Simulation summary

| formula | space group | case | method | computed E_g [eV] |
|---|---|---|---|---|
| In8Te4Se3S | - | 2D sheet | PBE0@PBE | 2.4 |
| ordered TiSe0.5S0.5 | Imm2, no. 44 | -1.5% biaxial strain parallel to (100) | GFN1-xTB (tight binding) | 0.0 |
| rhombohedral perovskite CsGeBr3 | - | - | GW (G0W0@PBEsol) | 1.1 |
| AsF5 | I4/m | +0.8% biaxial strain in the (001) plane | r2SCAN+D4 | 5.1 |